Simulation summary

## HgMgTe2 (Pmn2_1)
DD-r2SCANH results
theoretical bandgap: 1.40 eV

## Au5PtCoFe (Pmm2)
DFT (r2SCAN) results
polycrystalline longitudinal sound velocity: 3.469 km s⁻¹
transverse sound velocity vt of the polycrystalline aggregate: 1.306 km s⁻¹
θD from the mean sound velocity: 175.1 K